Calculated properties

- Si–N bond cleavage in the silicon nitride cluster model SiF3-NHSiH3 by two HF molecules in aqueous solution, 3 further explicit waters, etchant at 1 mol/L, its parts already together, associative path: B3LYP-D4/C-PCM (remark: this method missed its lab check; rough, as its top isn't a saddle; ωB97M-V's Si-N barriers are far below those from measured etch rates) Gibbs energy rise at 25 °C (between the two points that set ωB97M-V's barrier) 47.2 kJ/mol
- gaseous Sb(OEt)3, name: triethoxoantimony: B2GP-PLYP-D3(BJ)//ωB97X-D3(BJ) (remark: not checked against measurements) vertical ionization energy 9.58 eV, adiabatic ionization energy (the cation is rearranged) 8.38 eV, adiabatic electron affinity 0.21 eV, anion vertical detachment energy 2.03 eV
- H elimination from cyclo[C(CH2CH3)(SiH2)CHCHCHCH]* to give cyclo[C(CH2CH3)(SiH)CHCHCHCH]* + H* on the Si-terminated (011) face of IrSi (b < a < c): optB88-vdW//rev-vdW-DF2 (remark: the same calculation in rev-vdW-DF2 missed its lab check; the saddle has no imaginary mode on a rigid slab) activation barrier from the adsorbed reactant 0.08 eV
- amorphous In-Ga-Zn oxide (In:Ga:Zn = 1:1:4), Zn atom (bonded to 4 O at 1.97 to 2.00 Å), defect-free, quenched sample 4: r2SCAN meta-GGA (remark: such values missed their lab check; a learned potential made the glass) quadrupole coupling C_Q of ⁶⁷Zn 22.6 MHz, field-gradient asymmetry η 0.78
- anion dissociation (SnCl(OH)⁻ → Sn(OH)⁻ + Cl, gas phase): ωB97M-V//ωB97X-D3(BJ) (remark: not checked against measurements) dissociation energy at 0 K 4.42 eV
- pristine rhodium (111) substrate, Cl atom (in Cl5W; bonded to W, and to Rh of the surface; one of 3 alike) of reacted WCl6 (split into Cl5W (on Rh) and Cl (on Rh)), coverage 1.01 per nm²: RPBE ΔSCF on r2SCAN+rVV10 geometries (remark: its lab check passed, but had no case like this; other products may be lower) core-level Cl 2p3/2 binding energy (from the Fermi level, calibrated to one measured line) 198.61 eV
- polar orthorhombic (Pca21) HfO2 with Tb on 12.5% of the cation sites and compensating vacancies on 3.12% of the O sites, stress-free, one quasi-random Hf28Tb4O62 cell, single domain, axis 1 the long one and 3 along the polarization as counted from fluorite: DFT (PBEsol) (remark: not checked against measurements) piezoelectric constant d33 -1.2 pm/V, piezoelectric constant d31 3.0 pm/V, piezoelectric constant d32 -3.5 pm/V, piezoelectric constant d15 5.6 pm/V, piezoelectric constant d24 9.5 pm/V, piezoelectric constant d33,f of a clamped film (along c) -1.49 pm/V
- the Pd adatom on Pd-terminated Fe2P-type Pd2Si(10-11), ideal cut, lowest-energy termination: r2SCAN + transition-state theory with r2SCAN vibrations (remark: this method missed its lab check on pure metals' adatoms; the vibrations may not be converged with the k-points; the crystal distorts easily, so it may depend on the cell; may be far off, as the crystal is nearly unstable; the path runs obliquely to this direction) log10 of the defect's own diffusion coefficient in cm²/s at 300 °C (along [010]) -11.8, log10 of the surface mass-transport diffusivity δD in cm³/s at 100 °C (along [010], stoichiometric crystal) -25.9, log10 of the surface mass-transport diffusivity δD in cm³/s at 300 °C (along [010], stoichiometric crystal) -20.5, log10 of the surface mass-transport diffusivity δD in cm³/s at 400 °C (along [010], stoichiometric crystal) -18.9